Calculated properties

Compound & System & Theory & Remark & Stable charge from the valence band maximum to the conduction band minimum of In0.5Ga0.5As [e] \\
\hline
interstitial H near the interface of Al2O3 on cation-terminated In0.5Ga0.5As(001) & 4.3 Å into the In0.5Ga0.5As from interface 1, the upper cation-terminated (001) face of In0.5Ga0.5As against Al2O3, bonded to 1 As at charge +1, bonded to 1 Ga at charge -1 & HISS & one site in one model; shallow levels aren't counted; its depth differs with its charge & 1 \\